First-principles data

[DFT-r2SCAN] (112) NiPtS2 surface in P42/m, tetragonal, no spin: surface energy σ = 0.9 J/m²
[DFT-r2SCAN] (001) SrTiPd2Sb2 surface in I-42d, tetragonal: surface energy σ = 0.7 J/m²
[DFT-r2SCAN] (0001) ordered Hf1.5Zr0.5NbAl surface in P-6m2, hexagonal: surface energy σ = 2.0 J/m²
[DFT-PBEsol] (11-22) ordered PdSb0.25As0.75 surface in P-6m2, hexagonal: surface energy σ = 0.8 J/m²
[DFT-r2SCAN] BaHfS3 in R-3, (01-12) surface: surface energy σ = 0.4 J/m²
[DFT-r2SCAN] Sr3LaTiNb3O12 in R-3m, (01-12) surface: surface energy σ = 1.4 J/m²
[DFT-r2SCAN] Si2Te3 in Cm, (11-1) surface: surface energy σ = 0.2 J/m²
[DFT-r2SCAN] (011) MnCoSn surface in Cmcm, orthorhombic: surface energy σ = 1.2 J/m²
[DFT-r2SCAN] Hf2Mo3Si in P63/mmc, (10-10) surface: surface energy σ = 2.5 J/m²
[DFT-r2SCAN] (100) Fe3Ni surface in Pm-3n, cubic: surface energy σ = 2.4 J/m²
[DFT-r2SCAN] (100) Ta2NbRu3 surface in Pmma, orthorhombic: surface energy σ = 2.2 J/m²
[DFT-r2SCAN] (100) Li2SiO3 surface in Cmc21, orthorhombic: surface energy σ = 0.7 J/m²